PBEsol on r2SCAN+rVV10 geometries gives an m-Hf$_{0.5}$Zr$_{0.5}$O$_{2}$ (100) slab in vacuum (P21/c, 6 cation layers) (Hf and Zr in alternate planes, with 2 HCl taken up on each face per 27 Å² cell) (remark: not checked against measurements) an E$_{surf}$ (mean of both faces, relative to the crystal and free HCl at 0 K) of -0.19 J m⁻², an E$_{form}$ from bulk monoclinic P21/c and free molecular HCl at 0 K of -54.9 meV per cation and a binding energy per adsorbed HCl relative to the pristine film (negative for favorable binding) of -1.618 eV.
LDA on r2SCAN+rVV10 geometries predicts that a free-standing (210) film of 8 cation layers cut from antipolar orthorhombic (Pbca) ZrO2 (indexed on a 10.1 × 5.3 × 5.1 Å cell, bare) (remark: not checked against measurements) has an E$_{surf}$ (mean of both faces) of 1.70 J m⁻², a ΔE$_{tot}$ w.r.t. the bulk P21/c phase of 518.4 meV per cation, an E(parent bulk) − E(monoclinic P21/c bulk) of 26.4 meV per cation and an unsigned vacuum potential jump ΔV$_{vac}$ between opposite faces of 0.00 eV.
r2SCAN+rVV10 gives a free-standing HfO$_{2}$ slab (parent phase: non-polar orthorhombic Pbcn, orientation: (111), cation layers: 5) (indexed on a 4.9 × 5.7 × 5.2 Å cell, with 2 × (O replaced by 2 F) on each face per 48 Å² cell) (remark: not checked against measurements) an E$_{surf}$ (mean of both faces, relative to the crystal and free HF and H2O at 0 K) of -0.06 J m⁻², a relative energy ΔE with the bulk m-phase (P21/c) and isolated HF and H$_{2}$O at 0 K as reference states of 101.6 meV per cation, an E(parent bulk) − E(monoclinic P21/c bulk) of 120.4 meV per cation, a substitution energy per O replaced with 2 F, relative to the clean slab, with HF as reactant and H$_{2}$O as by-product (negative if exothermic) of -2.657 eV, an unsigned vacuum potential jump ΔV$_{vac}$ between opposite faces of 0.00 eV and a ΔIP vs. bare film (bulk VBM reference, mean of both surfaces) of 1.32 eV.
one-shot HSE06 on r2SCAN+rVV10 orbitals and geometries predicts that an isolated TiO$_{2}$(001) slab of 5 cation planes built from the α-PbO$_{2}$-like Pbcn phase (indexed on a 4.5 × 5.5 × 4.9 Å cell, bare) (remark: not checked against measurements) has an E$_{surf}$ (mean of both faces) of 1.20 J m⁻².
optB88-vdW//rev-vdW-DF2 gives the (100) surface of HfSi (Pnma) (outer planes as cut: Si/Si/Hf/Hf at depths of 0.0/0.6/1.5/2.5 Å, axes: 6.9 × 3.8 × 5.2 Å) (remark: not checked against measurements) an E$_{surf}$ (at mid-range chemical potentials) of 2.04 J m⁻².
r2SCAN on r2SCAN+rVV10 geometries gives an unsupported w-AlN(10$\bar{1}$0) film (P6_3mc, 6 cation layers) (3×2 cell, bare) (remark: not checked against measurements) an E$_{surf}$ (mean of both faces) of 2.45 J m⁻², an energy difference ΔE relative to the bulk P63mc wurtzite polymorph of 392.5 meV per cation and an unsigned vacuum potential jump ΔV$_{vac}$ between opposite faces of 0.00 eV.